First-principles data

Q: What does PBEsol give for CuGaBr4 (I-4)?
A: The elastic stiffness coefficient c13 is 8.81 GPa, the elastic stiffness coefficient c33 is 21.45 GPa, the elastic stiffness coefficient c44 is 10.93 GPa and the Voigt-Reuss-Hill Poisson ratio ν_VRH is 0.191.

Task: estimate the LDA result for tetragonal MgRbSb (P4/nmm).
Answer: elastic stiffness coefficient c13 15.90 GPa, elastic stiffness coefficient c33 38.53 GPa, elastic stiffness coefficient c44 9.80 GPa, Voigt-Reuss-Hill Poisson ratio ν_VRH 0.260, aggregate compressional wave velocity V_P 3.356 km/s and speed of sound (shear waves, polycrystal) 1.912 km/s

Task: estimate the PBEsol result for Ba2SH2 (P-3m1).
Answer: elastic stiffness coefficient c13 25.71 GPa, elastic stiffness coefficient c33 62.53 GPa, elastic stiffness coefficient c44 21.53 GPa, Voigt-Reuss-Hill Poisson ratio ν_VRH 0.272, aggregate compressional wave velocity V_P 3.922 km/s and speed of sound (shear waves, polycrystal) 2.195 km/s

Task: estimate the PBEsol result for trigonal Sn2SrTe3 (P-3m1).
Answer: elastic stiffness coefficient c13 33.48 GPa, elastic stiffness coefficient c33 64.68 GPa, elastic stiffness coefficient c44 40.59 GPa, Voigt-Reuss-Hill Poisson ratio ν_VRH 0.254, aggregate compressional wave velocity V_P 3.578 km/s and speed of sound (shear waves, polycrystal) 2.055 km/s

Q: What does PBEsol give for HfZrCoSi2 (I-4m2)?
A: The elastic stiffness coefficient c13 is 114.8 GPa, the elastic stiffness coefficient c33 is 242.9 GPa, the elastic stiffness coefficient c44 is 25.30 GPa, the maximum atom-resolved spin moment is 0.777 Bohr magnetons, the Voigt-Reuss-Hill Poisson ratio ν_VRH is 0.382 and the aggregate compressional wave velocity V_P is 5.031 km/s.

Q: What does LDA give for rhombohedral AsCaClZn (R-3m)?
A: The elastic stiffness coefficient c13 is 29.74 GPa, the elastic stiffness coefficient c33 is 44.72 GPa, the elastic stiffness coefficient c44 is 24.78 GPa and the Voigt-Reuss-Hill Poisson ratio ν_VRH is 0.261.

Q: What does PBEsol give for tetragonal Fe5NbV4 (P4/mmm)?
A: The elastic stiffness coefficient c13 is 199.3 GPa, the elastic stiffness coefficient c33 is 342.5 GPa, the elastic stiffness coefficient c44 is 85.22 GPa, the maximum atom-resolved spin moment is 0.952 Bohr magnetons, the Voigt-Reuss-Hill Poisson ratio ν_VRH is 0.348 and the aggregate compressional wave velocity V_P is 6.609 km/s.

Q: What does PBEsol give for CoNi2 (I41/amd)?
A: The elastic stiffness coefficient c13 is 189.1 GPa, the elastic stiffness coefficient c33 is 330.6 GPa, the elastic stiffness coefficient c44 is 163.0 GPa, the maximum atom-resolved spin moment is 1.720 Bohr magnetons, the Voigt-Reuss-Hill Poisson ratio ν_VRH is 0.284 and the aggregate compressional wave velocity V_P is 6.450 km/s.